Simulation summary

Task: estimate the rev-vdW-DF2 result for the band of the antisymmetric deformation of CH3 bonded to Mo and Si (mixed with the umbrella of CH3 bonded to Mo and Si; the lower in wavenumber of 2 such; one mode per cell) at the reacting site after the step SiHMe3 → SiMe3* + H* on bare Mo(110) (1.1 nm² cell) (remark: not checked against measurements; the product may have lower forms).
Answer: infrared intensity (per cell, field normal to the surface) 0.0 km/mol

Q: What does r²SCAN+rVV10 give for the band of the Ge-H stretch of GeH bonded to Ge and two Si (one mode per cell) at the reacting site after the step PH3(g) → PH2* + H* (at two bonded surface atoms (bare Ge and bare Ge)) on otherwise hydrogen-terminated Si(110) surface (computational cell 1.3 nm² in area) (remark: not checked against measurements; the product may have lower forms)?
A: The infrared intensity (per cell, field normal to the surface) is 11 km/mol.

Task: estimate the DFT-PBEsol result for the band of the O-H stretch of hydrogen-bonded OH bonded to Sn (one mode per cell) at the reacting site after the step O-SnMe3* + H2O → O-SnMe2(OH)* + CH4 (earlier: SnMe4 binds at O-H and loses Me as CH4) on a-InGaZnO4 surface at a coverage of 6.9 OH/nm² (computational cell 1.2 nm² in area) (remark: not checked against measurements; one small patch, and a learned potential made the glass; another conformer than in r2SCAN+rVV10; the product may have lower forms; rough, from few k-points).
Answer: infrared intensity (per cell, summed over both in-plane directions) 1900 km/mol

Task: estimate the r²SCAN+rVV10 result for the band of the bend of GeH bonded to three Ge (6 modes per cell) at the reacting site after the step O-H* + HfCl4 → O-HfCl3* + HCl on Ge(100)-(2×1):H,OH (one of each per dimer, OH at the same end of every dimer in a row) (computational cell 1.3 nm² in area) (remark: not checked against measurements; the product may have lower forms).
Answer: infrared intensity (per cell, field normal to the surface) 2.0 km/mol